Simulation summary

formula & symmetry & functional & remark & energy of mixing from Sb2S3 and Bi2S3 in the C2/m structure [meV/atom] \\
\hline
monoclinic Bi3SbS6 & #8 & rev-vdW-DF2 & doubtful: the cell and its end members may not have kept one structure & 7.500 \\
monoclinic BiSb3S6 & #8 & rev-vdW-DF2 & doubtful: the cell and its end members may not have kept one structure & 6.846 \\